## SnBa2Te3 (11-20) (space group P-3m1), film 11.9 angstroms in thickness
LDA results
ionization potential: 4.02 eV

## Ni4Pt4Co (100) (space group I4/mmm), film 11.9 angstroms in thickness
r2SCAN results
magnetic moment: 0.81 μB/atom

## BiRuSc2 (space group P4/mmm)
MACE-MPA-0 (machine-learned potential) results
elastic constant C11: 187.0 GPa
elastic constant C12: 28.18 GPa
elastic constant C13: 39.66 GPa
elastic constant C33: 83.47 GPa
elastic constant C44: -1.40 GPa

## AgZnVO4 (space group I-4), (100) surface, 10.1 Å film
PBEsol results
surface energy: 0.47 J/m2

## BiSnAu2In (001) (space group C2/m), film 8.1 angstroms in thickness
PBEsol results
density of states within about 0.2 eV of the Fermi level: 0.330 states/eV per atom

## Ga8P7As (space group P1), neutral missing gallium atom (site 2 of 8), supercell of 32 atoms
r2SCAN+D4 results
remark: doubtful: the moment doesn't fit the electron count, so bands are partly filled on this k-mesh
net spin moment of the cell: 1.446 μB
largest spin moment on one atom: 0.309 μB

## ZrY2P3 (100) (space group I4/mmm), film 5.8 angstroms in thickness
PBEsol results
density of states within about 0.2 eV of the Fermi level: 0.483 states/eV per atom

## SrAu2Ga2 (space group Cmme), Hg substituting for Ga (5-fold site), 1 in 12
PET-OMAD-S (machine-learned potential) results
substitution energy: 0.55 eV

## Cs3MoO3F3 (space group R3), P substituting for O, 1 in 9
B3LYP results
calculated widest gap near the Fermi level: 1.918 eV
calculated gap between filled and empty levels: 1.918 eV
net spin moment of the cell: 1 μB
largest spin moment on one atom: 0.505 μB

## GaNaPH (space group Cmc21)
PBEsol results
volume: 16.9 Å³/atom

## Zn4Pt5Fe (110) (space group P4/mmm), film 4.0 angstroms in thickness
PBEsol results
surface energy: 1.97 J/m2

## GaNi3Ca2Si4 (space group C222), substitutional silver on the nickel site (4-fold site), 1 out of 9
PET-OMat-S (machine-learned potential) results
substitution energy: 0.70 eV

## IrMg6 (space group Cmcm), neutral missing iridium atom, supercell of 42 atoms
mBEEF results
density of states within about 0.4 eV of the Fermi level: 0.420 states/eV per atom

## CdMg2Se3 (space group C2/m)
MACE-MPA-0 (machine-learned potential) results
volume: 21.9 Å³/atom

## AlInSb2 (space group R3m), substitutional zinc on the aluminum site (site 2 of 2), 1 out of 8
HSE06 results
calculated widest gap near the Fermi level: 0.992 eV
calculated gap between filled and empty levels: 0.000 eV

## SnPb4S5 (space group I4/m)
r2SCAN+rVV10 results
remark: doubtful: the gap is so narrow that the bands may be inverted
electron effective mass: 0.13 m_e

## KMgCuS2 (space group P2/c), neutral Mg vacancy, 40-atom cell
PBEsol results
net spin moment of the cell: 2 μB
largest spin moment on one atom: 0.146 μB

## Pd6Mg2B (space group Fm-3m)
optB86b-vdW results
calculated band gap: 0.00 eV

## TaZr3Hf3N8 (space group R-3m)
PBEsol results
density of states within about 0.4 eV of the Fermi level: 0.285 states/eV per atom

## In6Pd6Ca (space group C2/m)
r2SCAN+SOC results
density of states within about 0.4 eV of the Fermi level: 0.451 states/eV per atom

## gamma-H4NI, two-dimensional crystal, 2-layer
rVV10 results
electron affinity: 2.99 eV

## NiPt3AgFe5 (space group Pmm2)
r2SCAN results
remark: doubtful: it includes the strain energy of another functional's geometry
energy of mixing from Fe5Pt4Ni and Fe5Ag4Ni in the Pmmm structure: -13.02 meV/atom

## Al5PtNiCo2Ru (space group Amm2)
HSE06 results
remark: doubtful: it includes the strain energy of another functional's geometry
formation energy: -0.72 eV/atom

## CoRuMgSi (110) (space group F-43m), film 6.2 angstroms in thickness
HSE06 results
density of states within about 0.2 eV of the Fermi level: 0.353 states/eV per atom

## Sn5GaAu4Pt2 (space group P1), middle impurity pair
PET-OMat-S (machine-learned potential) results
interaction energy of the pair (negative for attraction): 0.037 eV

## Ru5Ni6Co (space group Immm)
PBEsol results
density of states within about 0.4 eV of the Fermi level: 1.470 states/eV per atom
spin polarisation near the Fermi level: -5.19 %
largest spin moment on one atom: 1.389 μB

## Sc2YS3 (10-10) (space group P-3m1), film 12.9 angstroms in thickness
SevenNet-0 (machine-learned potential) results
surface energy: 0.94 J/m2

## magnesium orthosilicate (space group Cmc21), substitutional manganese on the magnesium site (6-fold site), 1 out of 12
r2SCAN+rVV10 results
net spin moment of the cell: 5 μB
largest spin moment on one atom: 4.196 μB

## Cs4LiNi5S8 (space group Pm), close pair
r2SCAN results
remark: doubtful: the moment doesn't fit the electron count, so bands are partly filled on this k-mesh
net spin moment of the cell: 1.84 μB
largest spin moment on one atom: 0.547 μB

## Cd2EuSb2 (0001) (space group P-3m1), film 14.9 angstroms in thickness
MS-B86bl results
work function: 3.55 eV

## BiIn2Ti5 (space group I4/mmm), substitutional silver on the indium site, 1 out of 8
r2SCAN+SOC results
density of states within about 0.4 eV of the Fermi level: 0.944 states/eV per atom

## Zr3C2O (010) (space group C2/m), film 14.7 angstroms in thickness
HISS results
work function: 2.45 eV